First-principles data

Q: What does GGA-PBEsol give for a neutral cobalt vacancy (VCo) in CoIn₆ [No. 123] (28-atom cell, In-rich growth conditions)?
A: The formation energy is 0.28 eV.

Q: What does HSE give for a cadmium-on-magnesium substitution (CdMg) in MgPtAgGa [No. 216] (1 out of 8) (remark: doubtful)?
A: The density of states within about 0.4 eV of the Fermi level is 0.277 states/eV per atom.

Q: What does GGA-PBEsol give for MgAg₂TiSe₄ [No. 82]?
A: The hole mass (harmonic mean over directions) is 0.892 m_e, the shear modulus (Hill average) is 9.76 GPa, the Young's modulus (Hill average) is 27.65 GPa, the elastic constant C11 is 66.51 GPa and the elastic constant C12 is 50.23 GPa.

Task: estimate the r2SCAN+SOC result for a neutral Ag-on-Te antisite (site 1 of 2) in La5AgTe8 [I-4] (28-atom cell, from the pure elements) (remark: doubtful: it includes the strain energy of another functional's geometry).
Answer: formation energy 2.78 eV

Q: What does MS-B86bl give for Sn₃Ge₂Si₇ [No. 8] (remark: doubtful: it includes the strain energy of another functional's geometry)?
A: The formation energy is 0.13 eV/atom.

Task: estimate the r²SCAN result for the (001) face of Fe₂Pd₈Al [No. 12] (17.4 Å thin film).
Answer: surface energy 1.84 J/m2

Q: What does r²SCAN give for the (001) face of Ti₅MnPt₆ [No. 71] (5.9 Å thin film) (remark: doubtful)?
A: The density of states within about 0.2 eV of the Fermi level is 0.786 states/eV per atom, the spin polarisation near the Fermi level is -2.95 % and the largest spin moment on one atom is 3.895 μB.

Task: estimate the HSE result for an arsenic-on-germanium substitution (AsGe) (site 1 of 8) in SnGe₈Si₃ [No. 156] (1 out of 32) (remark: doubtful: it includes the strain energy of another functional's geometry).
Answer: substitution energy 0.50 eV

Task: estimate the HISS result for a chlorine-on-carbon substitution (ClC) (site 1 of 4) in Ta₇NbC₈ [No. 166] (x_Cl = 12.5%).
Answer: density of states within about 0.4 eV of the Fermi level 0.239 states/eV per atom

Task: estimate the r2SCAN+rVV10 result for Cd substituting for Al in NbCo3Al2 [P4/mmm] (1 in 8).
Answer: substitution energy 2.93 eV

Q: What does r2SCAN+rVV10 give for an oxygen-on-sulfur substitution (OS) (site 2 of 5) in Hf₄S₅Se₂Te [No. 8] (1 out of 20) (remark: doubtful: the average over energy may be far from the value at the Fermi level itself, and can even change the other way)?
A: The density of states within about 0.4 eV of the Fermi level is 0.129 states/eV per atom.

Q: What does r²SCAN give for VRh₂Ga [No. 123]?
A: The density of states within about 0.4 eV of the Fermi level is 0.641 states/eV per atom.

Task: estimate the HSE result for D0a Cu₃Al.
Answer: density of states within about 0.4 eV of the Fermi level 0.246 states/eV per atom

Q: What does MACE-MPA-0 (machine-learned potential) give for Mn₄AlFeCo₂C₈ [No. 5]?
A: The bulk modulus is 157 GPa.

Task: estimate the r²SCAN result for the (112̄0) face of Sr₃SSe₂ [No. 164] (8.7 Å thin film).
Answer: calculated smallest direct gap 2.552 eV

Task: estimate the SG4 result for the (100) face of stannite copper cadmium germanium sulfide (5.5 Å thin film).
Answer: electron affinity 4.50 eV